Simulation summary

r2SCAN+rVV10 gives hydrogen telluride (H₂Te) (P2₁/m) a daylight through a 10 nm film of 74 %.
DFT (r2SCAN) gives HoSe₂ (P4/nmm) a daylight through a 10 nm film of 68 %.
r2SCAN+rVV10 gives NbTeSe4 (C2/c) a daylight through a 10 nm film of 33 %.
DFT (r2SCAN) gives AuSrO₂ (Pmma) a daylight through a 10 nm film of 66 %.
DFT (r2SCAN) gives SnSc₄C₂Sb (P-6m2) a daylight through a 10 nm film of 29 %.
DFT (r2SCAN) gives Li₉Ge₄ (Cmcm) a daylight through a 10 nm film of 59 %.
DFT (r2SCAN) predicts that neodymium disulfide (NdS₂) (P4/nmm) has a daylight through a 10 nm film of 73 %.
DFT (r2SCAN) predicts that Pt₂LaCaSi₂ (P-3m1) has a daylight through a 10 nm film of 37 %.
DFT (r2SCAN) gives PtLi₂ (P6/mmm) a daylight through a 10 nm film of 23 %.
r2SCAN+U gives CoPtO2 (R-3m) a daylight through a 10 nm film of 42 %.
r2SCAN+rVV10 gives BaBSe₃ (C2/m) a daylight through a 10 nm film of 84 %.
r2SCAN+rVV10 predicts that Y₂Se₅ (Cmcm) has a daylight through a 10 nm film of 60 %.
DFT (r2SCAN) gives ordered Sr₀.₅Ca₀.₅PdP (P-3m1) a daylight through a 10 nm film of 41 %.
DFT (r2SCAN) gives ordered Sr₀.₅Ca₀.₅NiAs (P-3m1) a daylight through a 10 nm film of 48 %.
r2SCAN+rVV10 gives U₂KSe₆ (Immm) a daylight through a 10 nm film of 55 %.
DFT (r2SCAN) gives YGeSe (P4/nmm) a daylight through a 10 nm film of 50 %.
r2SCAN+rVV10 predicts that PdBaAs (P-6m2) has a daylight through a 10 nm film of 40 %.
DFT (r2SCAN) predicts that Rh₂SrH₇ (Cmmm) has a daylight through a 10 nm film of 45 %.
r2SCAN+rVV10 predicts that AgBaS₂ (P4/mmm) has a daylight through a 10 nm film of 75 %.
DFT (r2SCAN) gives IrBa (P6₃/mmc) a daylight through a 10 nm film of 40 %.
DFT (r2SCAN) gives RhAuZn4 (Immm) a daylight through a 10 nm film of 31 %.
DFT (r2SCAN) gives Pt₂BaGe (Pmmn) a daylight through a 10 nm film of 33 %.
r2SCAN+rVV10 predicts that Ba2PtBiN (P4/mmm) has a daylight through a 10 nm film of 43 %.
r2SCAN+rVV10 predicts that BiAu₂Sr₂ (P4/mbm) has a daylight through a 10 nm film of 41 %.